compound	symmetry	system	method	work function φ [eV]
CoPdAu2Sn4	C2/m	(010) surface, 6.2 Å film	DFT (PBEsol)	4.43
rhombohedral SrCu	R$\bar{3}$m, #166	(11$\bar{2}$0) surface plane, 8.5 Å film	DFT (r2SCAN)	2.79
BaPdGe3	I4mm	(100) surface, 4.5 Å film	DFT (r2SCAN)	3.67
La3Zn2	I4/mmm	(001) surface, 9.5 Å film	hybrid DFT (HSE06)	2.69
YZrB4	P6/mmm	(11-20) surface, 4.8 Å film	HSEsol	3.64
tetragonal RhCu	I4$_1$/amd, #141	(001) surface plane, 11.1 Å film	DFT-LDA	5.12
rhombohedral Mn$_3$Ga$_4$	R$\bar{3}$m, #166	(0001) surface plane, 6.5 Å film	DFT (PBEsol)	4.69
orthorhombic La$_2$PdAs	Cmcm, #63	(001) surface plane, 8.7 Å film	HSEsol	2.96